First-principles data

DFT-PBEsol gives MgHg5S2Te4 (P3m1) a VRH shear modulus G of 13.01 GPa, a Hill Young's modulus E$_H$ of 35.52 GPa, a C$_{11}$ of 65.79 GPa, a C$_{12}$ of 34.46 GPa, a C$_{13}$ of 30.45 GPa and a C$_{33}$ of 72.97 GPa.

PET-OMat-S (machine-learned potential) predicts that tetragonal AgLa$_3$Mg$_2$ (P4/mmm) has a VRH shear modulus G of 16.04 GPa, a Hill Young's modulus E$_H$ of 42.02 GPa, a C$_{11}$ of 49.08 GPa, a C$_{12}$ of 33.35 GPa, a C$_{13}$ of 31.67 GPa and a C$_{33}$ of 41.91 GPa.